| compound | space group | functional | result |
|---|---|---|---|
| orthorhombic Ni₄Pd₂Pt | Cmmm | r2SCAN | site-projected magnetic moment of Pd 0.23 μB; site-projected magnetic moment of Pt 0.25 μB |
| (O2)ZrF5 | Cmmm | r2SCAN+rVV10 | mean atomic volume 14 A^3/atom |